mBEEF gives YCdAl4 in No. 216 a ΔH_f of -0.2 eV/atom. PBEsol predicts that K4BeAsP in No. 160 has a ΔH_f of -0.4 eV/atom. vdW-DF-C09 predicts that NaLaIn2I6 in R3 (remark: doubtful: it relaxed to a cell whose proportions differ from the given one's by over 8%) has a ΔH_f of -1.5 eV/atom. PBEsol predicts that Ta2In3 in P4/m has a ΔH_f of 0.2 eV/atom. HSE06 predicts that Mg2Zn2SSe3 in No. 113 has a ΔH_f of -1.2 eV/atom. HSE06 predicts that TaVNi4 in Pmmn (remark: doubtful: it includes the strain energy of another functional's geometry) has a ΔH_f of -0.2 eV/atom. r2SCAN gives Si4CSn3 in No. 8 a ΔH_f of 0.4 eV/atom. PBE+U predicts that Li4BiMn3O8 in R-3m has a ΔH_f of -1.9 eV/atom. PET-OMat-S (machine-learned potential) gives TiMo3Co8 in P3m1 a ΔH_f of -0.1 eV/atom. MACE-MPA-0 (machine-learned potential) predicts that Al5CoPd3Pt in Pmm2 has a ΔH_f of -0.8 eV/atom. PBEsol predicts that V2N in I41/amd has a ΔH_f of -1.0 eV/atom. When V2N (P-31m) is measured, the formation enthalpy is -264.5 kJ/mol (298 K). PBEsol predicts that PbMoO4 in No. 141 has a ΔH_f of -1.9 eV/atom. As measured, PbMoO4 (wulfenite, I41/a) has a formation enthalpy of -1051.9 kJ/mol (298.15 K). PET-OMat-S (machine-learned potential) predicts that Sc2RuNi in No. 123 has a ΔH_f of -0.6 eV/atom. r2SCAN gives Hg3Zn2S5 in No. 160 a ΔH_f of -0.5 eV/atom. r2SCAN predicts that Ga3PAs2 in No. 119 has a ΔH_f of -0.5 eV/atom. vdW-DF-C09 gives MnAu3 in No. 139 (remark: not the ground state; doubtful: it includes the strain energy of another functional's geometry) a ΔH_f of 0.0 eV/atom. r2SCAN+rVV10 gives Mo2FeTe4 in No. 2 (remark: doubtful: it includes the strain energy of another functional's geometry) a ΔH_f of -0.2 eV/atom. PBEsol predicts that Mg2HgCdTe4 in No. 156 has a ΔH_f of -0.5 eV/atom. PBEsol predicts that Sc3VFe4 in No. 166 has a ΔH_f of -0.1 eV/atom. RPA@r2SCAN gives AlGa2N2P in Imm2 a ΔH_f of -0.6 eV/atom. PBEsol predicts that PdAuSn in No. 160 has a ΔH_f of -0.2 eV/atom. r2SCAN predicts that NiPtSi2 in No. 26 has a ΔH_f of -0.6 eV/atom. r2SCAN predicts that La2AgP2O in No. 12 (remark: doubtful: it includes the strain energy of another functional's geometry) has a ΔH_f of -1.9 eV/atom. LDA gives PbWS2Se2 in No. 164 (remark: doubtful: it includes the strain energy of another functional's geometry) a ΔH_f of -0.1 eV/atom. SevenNet-l3i5 (machine-learned potential) gives Al2CS in No. 122 a ΔH_f of -0.6 eV/atom. rev-vdW-DF2 gives CaAu5Ge2 in Immm (remark: doubtful: it includes the strain energy of another functional's geometry) a ΔH_f of -0.2 eV/atom. r2SCAN predicts that Sc8Mn3SnN2 in No. 38 has a ΔH_f of -0.6 eV/atom. PBEsol gives CsHgScCl6 in P312 a ΔH_f of -1.7 eV/atom. PET-OMat-S+D3(BJ) (machine-learned potential) gives ZrGeSeTe3 in No. 36 a ΔH_f of -0.6 eV/atom. r2SCAN+D4 gives Ag2Cu5 in No. 139 (initial space group I4/mmm) a ΔH_f of 0.1 eV/atom. r2SCAN gives VMoAlGe3 in No. 8 a ΔH_f of -0.1 eV/atom. SevenNet-0 (machine-learned potential) predicts that LiLu2NbO6 in No. 14 has a ΔH_f of -3.1 eV/atom.